Computed values

crystal  case  theory  remark  E_B(Zn 2p3/2) (adsorbate-free surface E_vac = 0, calibrated to one experimental line) [eV]
fluorinated wurtzite ZnO(10-10), with 11.9 F per nm²  surface Zn atom (bonded to O and F, and to C of the adsorbate; 0.1 Å below the adsorbate-free surface's top heavy atom) beside reacted InMe3 (split into C2H6In (on F and O) and CH3 (on Zn)), coverage 0.75 per nm²  PBEsol ΔSCF on r2SCAN+rVV10 geometries  its lab check passed, but had no case like this; the surface is metastable, as it has a lower form; its calibration, in a metal, may not carry over; other products may be lower  1028.35